{"formula": "Ga2PdLa8", "sg": "#12", "xc": "r2SCAN meta-GGA", "hyperbolic spectral bandwidth Δ(ħω) [eV]": 0.00, "avg. Im ε_inter for λ from 800 to 2500 nm": 52}
{"formula": "Nb5Pd", "sg": "Cmmm", "xc": "r2SCAN meta-GGA", "hyperbolic spectral bandwidth Δ(ħω) [eV]": 0.00, "avg. Im ε_inter for λ from 800 to 2500 nm": 72}
{"formula": "Sr2Pt4InSb3", "sg": "P-4m2", "xc": "r2SCAN meta-GGA", "hyperbolic spectral bandwidth Δ(ħω) [eV]": 0.00, "avg. Im ε_inter for λ from 800 to 2500 nm": 26}
{"formula": "PtZr3C", "sg": "#63", "xc": "r2SCAN meta-GGA", "hyperbolic spectral bandwidth Δ(ħω) [eV]": 0.00, "avg. Im ε_inter for λ from 800 to 2500 nm": 39}
{"formula": "Nb3CaSe6", "sg": "#193", "xc": "r2SCAN meta-GGA", "hyperbolic spectral bandwidth Δ(ħω) [eV]": 0.10, "avg. Im ε_inter for λ from 800 to 2500 nm": 0.06}
{"formula": "In3LaBa2", "sg": "#65", "xc": "r2SCAN meta-GGA", "hyperbolic spectral bandwidth Δ(ħω) [eV]": 0.00, "avg. Im ε_inter for λ from 800 to 2500 nm": 32}
{"formula": "YInSn2", "sg": "I4/mmm", "xc": "r2SCAN meta-GGA", "hyperbolic spectral bandwidth Δ(ħω) [eV]": 0.00, "avg. Im ε_inter for λ from 800 to 2500 nm": 51}
{"formula": "Hf2V3Mn", "sg": "R-3m", "xc": "r2SCAN meta-GGA", "hyperbolic spectral bandwidth Δ(ħω) [eV]": 0.00, "avg. Im ε_inter for λ from 800 to 2500 nm": 41}
{"formula": "Ga2Ni2La", "sg": "#70", "xc": "r2SCAN meta-GGA", "hyperbolic spectral bandwidth Δ(ħω) [eV]": 0.00, "avg. Im ε_inter for λ from 800 to 2500 nm": 37}
{"formula": "Zn3PdSc2", "sg": "#69", "xc": "r2SCAN meta-GGA", "hyperbolic spectral bandwidth Δ(ħω) [eV]": 0.00, "avg. Im ε_inter for λ from 800 to 2500 nm": 41}
{"formula": "NiMgGe2", "sg": "#63", "xc": "r2SCAN meta-GGA", "hyperbolic spectral bandwidth Δ(ħω) [eV]": 0.00, "avg. Im ε_inter for λ from 800 to 2500 nm": 41}
{"formula": "CuCaBaSb2", "sg": "#36", "xc": "r²SCAN+rVV10", "hyperbolic spectral bandwidth Δ(ħω) [eV]": 0.00, "avg. Im ε_inter for λ from 800 to 2500 nm": 9.2}